DFT results

HSE gives an O vacancy in amorphous Sn-Zn oxide (Sn:Zn = 1:2) (remark: a learned potential made the glass; not checked against measurements) a σ of the lowest one-hop vacancy barrier over sites, charge +2 of 0.35 eV.
RPBE + defect scattering theory predicts that the carbon interstitial in Al3Cu2 (P-3m1) (one host Cu atom pushed out of its lattice position) (remark: not checked against measurements; less reliable, as a host atom has left its site) has a Δρ0,avg/c in the dilute limit of 32.2 μΩ cm per at.%.
r²SCAN gives an H atom (neighbours In at 1.75 Å (which has 5 O); nearest O at 2.72 and 2.82 Å) at an O vacancy holding one H (charge -1; as H on metal; the missing O was bonded to 4 In; nearest metals In at 2.0 Å, In at 2.5 Å, In at 2.5 Å, Ga at 2.7 Å and In at 3.2 Å) in amorphous In-Ga-Zn oxide (In:Ga:Zn = 10:1:1) (remark: such values missed their lab check, which had only other elements; a learned potential made the glass; it may ionize in a larger cell; metals trap two of the electrons, and in HSE06 such forms are almost never as stable as charge +1; includes a lasting rearrangement of the glass) a NQCC C_Q for ²H of 0.057 MHz and an EFG asymmetry parameter η of 0.03.
HSE predicts that C on Si's site near the interface of SiO2 on the polar faces of 4H-SiC (model 3) (1.6 Å into the 4H-SiC from interface 2, the C face, (000-1), of 4H-SiC against SiO2, at a site bonded to 4 C) (remark: one site in one model; a metastable level; includes a wider rearrangement of the stack; this method missed its lab check; includes rebonding) has a vertical -2-to--1 level measured from the valence band maximum of 4H-SiC of 2.05 eV, a lattice relaxation energy following the vertical -2 → -1 transition of 0.86 eV and a mass-weighted structural difference between the equilibrium geometries in charge states -1 and -2 of 6.2 amu^½ Å.